Calculated properties

MoSSe (P-3m1, trigonal), nanosheet, 3 monolayers; HSE06@PBE (remark: doubtful); electron affinity χ 3.52 eV